[r²SCAN on r²SCAN+rVV10 geometries] bare Mo(110), C atom (in C3H7Si; bonded to 3 H and C) of reacted Si(nPr)Cl3 (split into C3H7Si (on Mo) and 3 × Cl (on Mo)), coverage 0.89 per nm² (remark: other products may be lower; the hole is probably overscreened in this small cell; a charge-transfer final state, so the main line may lie higher): Bader charge on C in the core-hole state, including the charge of the hole = -1.10 e, ΔN_Bader of the adsorbate (core-hole state minus ground state, overestimates charge transfer) = 0.73